Computed values

Within PET-OMat-S (machine-learned potential), RuIr₇ (Fm-3m, No. 225) is found to have a lowest optical-branch frequency at the BZ center (negative for an imaginary mode) of 100.9 1/cm.
Within r2SCAN, SbInO₃ (Cm, No. 8) is found to have a mean In-site bond distance (CN = 5) of 2.177 Å.
Within LDA, VZrCN (P4mm, No. 99) is found to have a density of electronic states g(E) within roughly 0.2 eV on either side of the Fermi level of 0.531 states/eV per atom.
Co₃GeSi (Cmcm, No. 63) (no spin) was studied in WC, where its density of electronic states g(E) within roughly 0.4 eV on either side of the Fermi level equals 0.902 states/eV per atom.